Calculated properties

Formula	Space group	Method	Remark	Formation enthalpy [eV per atom]
Cu4InLa	F-43m	GGA-PBEsol	-	-0.21
GaMg7	Fm-3m	HSE	doubtful: it includes the strain energy of another functional's geometry	-0.01
GeSi5Sn2	P-42m	r²SCAN	-	0.13
SnZrPb2O7	C2	r²SCAN	-	-1.68
Ta3Te4	P63/m	GGA-PBEsol	-	-0.31
NTi4	Cmmm	HSE	-	-0.85
C8Lu	P6/mmm	r2SCAN+rVV10	-	-0.01
Au3VS2Te2	Cmm2	SCAN	doubtful: it includes the strain energy of another functional's geometry	-0.32
BeCdGeS4	I-4	r²SCAN	-	-0.75
Al2As2Ga3Sb3	R3m	HSE	-	-0.36
Ni5PdB6	Cm	r2SCAN+rVV10	-	-0.06
AlCaCu	P-62m	GGA-PBEsol	-	-0.24
Ag2MgSe4	I41/a	r2SCAN+SOC	-	-0.33
Pd2Au3In3	P-62m	PET-OMat-S (machine-learned potential)	-	-0.33
Bi3CoMn3Ru5	Imm2	MACE-MPA-0 (machine-learned potential)	-	0.21
HfPt4	I4/m	MS0	doubtful: it includes the strain energy of another functional's geometry	-0.77
WB2 (tungsten diboride)	R-3m	GGA-PBEsol	-	-0.39
Ag4BrIO	I4mm	GGA-PBEsol	-	-0.16
Br5K2STa	I4mm	r²SCAN	-	-1.59
InMg4Pd3	P4/mmm	HSE	-	-0.68
Co6Pd3Rh	Amm2	GGA-PBEsol	-	0.07
Hf3InN	Pm-3m	vdW-DF-cx	-	-0.90
monoclinic InVO4	C2/m	GGA-PBEsol	-	-2.07
GaH12NSi3	R3m	vdW-DF2	-	-0.09
AlInS6Zn3	R3	PBEsol+D3(BJ)	doubtful: it includes the strain energy of another functional's geometry	-0.86
CN2Ta2W	Cm	WC	doubtful: it includes the strain energy of another functional's geometry	-0.90
CsAuCdSe2	Cmme	PET-OMAD-S (machine-learned potential)	-	-0.68
AgGa2Ge	P4/mmm	PET-OMat-S (machine-learned potential)	doubtful: it relaxed to a cell whose proportions differ from the given one's by over 8%	0.11
Mo3Se4Te4W	P3m1	rVV10	-	-0.32
ScOBr (scandium oxybromide)	C2/m	N12	doubtful: it includes the strain energy of another functional's geometry	-2.68
V3IrPt2	C2/m	HSE	-	-0.66
Ba4SbCl5	Immm	rMS-RPBEl	-	-2.19